* ordered AlAs₀.₅Sb₀.₅ (C222), uniaxially strained by -3% along [100]: DFT-PBEsol a-axis length 5.752 angstrom, b-axis length 17.90 angstrom, c-axis lattice parameter 5.985 angstrom, ρ_calc 4.052 g/cc, mean NN distance 2.513 angstrom, shortest bond length from Sb to its first coordination sphere 2.634 angstrom
* GaAlN2 (P3m1), -1% biaxial strain in the (0001) plane: DFT-PBEsol me* 0.25 m_e
* gaspéite (NiCO₃), applied [112̄0]–[11̄00] shear of +4.5%: MACE-MPA-0 (machine-learned potential) strain energy Es 5.116 meV atom⁻¹, shear stress component 4.008 GPa
* Sr₂OCl₂ (Cmmm): mBJ (remark: doubtful) hole effective mass (harmonic mean over directions) 3.617 m_e
* MoNbN₂ (P3m1), applied [11̄00]–[0001] shear of +1.5%: SevenNet-l3i5 (machine-learned potential) strain energy Es 0.739 meV atom⁻¹, shear stress component 1.469 GPa
* ordered FeGe₀.₅Si₀.₅ (P2₁), at p = 4.5 GPa: DFT-r2SCAN electronic DOS in a window of about ±0.2 eV centered on the Fermi energy 0.738 states/eV per atom, spin polarisation of the electronic states near the Fermi level -59.18 %, maximum site-projected spin moment 1.420 μ_B
* Y₂Te₂S (R3̄m): r²SCAN+rVV10 mean atomic volume 30.5 Å³ per atom
* SnSiO4 (P2): DFT (LDA) (remark: doubtful) hole effective mass (harmonic mean over directions) 4.559 m_e
* rock-salt TiN (Fm-3m), +5.4% shear strain between [110] and [001]: MEAM (force field) softest optical mode frequency at q = 0 (negative if unstable) 454.1 cm⁻¹
* ordered W₀.₅Mo₀.₅SSe (P6̄m2), biaxial ε∥ = -3%, (0001) plane: PET-OMAD-S+D3(BJ) (machine-learned potential) mean atomic volume 16.7 Å³ per atom
* Cu₇InO₄ (P2/m): DFT-PBE a-axis length 4.421 angstrom, b-axis length 5.940 angstrom, c-axis lattice parameter 6.832 angstrom, ρ_calc 5.856 g/cc, mean NN distance 1.919 angstrom, interaxial angle β in the conventional cell 99.70 degrees
* RuSi (Fm3̄m): PET-OMAD-S (machine-learned potential) mean atomic volume 14.0 Å³ per atom
* PdSe (F4̄3m): DFT-r2SCAN electronic DOS in a window of about ±0.2 eV centered on the Fermi energy 0.879 states/eV per atom, mean Fermi velocity ⟨vF⟩ 6.423 10⁵ m/s, relative energy vs. the P42/m polymorph 275.7 meV atom⁻¹
* cubic MoCaO₃: DFT-PBEsol (remark: without LO-TO splitting) highest phonon wavenumber at q = 0 (without LO–TO splitting) 679 cm⁻¹
* Ti3Co3GeSi2 (P-6), +2.4% uniaxial strain along [1-100], other dimensions held: PET-OMat-S (machine-learned potential) strain energy Es 6.015 meV atom⁻¹, σ (uniaxial, tension positive) 5.974 GPa
* ZrSSe, atomically thin sheet: HSEsol (remark: doubtful) ionisation energy 6.26 eV
* AlGaInAs₃ (P3m1), biaxial ε∥ = -3%, (0001) plane: DFT-PBE out-of-plane strain normal to (0001) 1.426 %
* Al₄NPAs₂ (P4̄2m): GFN1-xTB (tight binding) polycrystalline shear modulus in the Voigt-Reuss-Hill approximation 29.12 GPa, Young's modulus (Voigt–Reuss–Hill average) 77.06 GPa, elastic stiffness constant C11 103.3 GPa, elastic stiffness constant C12 59.08 GPa, elastic stiffness constant C13 56.90 GPa, elastic stiffness constant C33 100.9 GPa
* Al2B2N3P (Pmm2): PBE+D3(BJ) mean atomic volume 13.0 Å³ per atom
* W₂Nb (P3̄m1): DFT-r2SCAN electronic DOS in a window of about ±0.2 eV centered on the Fermi energy 0.411 states/eV per atom, mean Fermi velocity ⟨vF⟩ 8.277 10⁵ m/s
* SiSn (P3m1): GFN1-xTB (tight binding) mean atomic volume 27.2 Å³ per atom
* BiRb₆As (P4/mmm), at p = 4.5 GPa: PBE+D3(BJ) me* 0.15 m_e
* Al₂O₃ (R3m), biaxial ε∥ = -2%, (0001) plane: PET-OMAD-S (machine-learned potential) strain energy Es 13.99 meV atom⁻¹, mean in-plane stress σ∥ (positive = tensile) -12.77 GPa
* ordered Sc₀.₈Al₀.₁In₀.₁N (P4/m): DFT-PBE theoretical Eg^dir 0.646 eV